First-principles data

Calculations on TaVS5 (space group I4mm) with DFT-PBE yield an electronic density of states near the Fermi level (within about 0.2 eV) of 0.575 states/eV per atom.
Calculations on HgSiN2 (space group Pna21) (at 2.5 GPa) with HSE06@PBE yield a theoretical bandgap energy of 1.56 eV.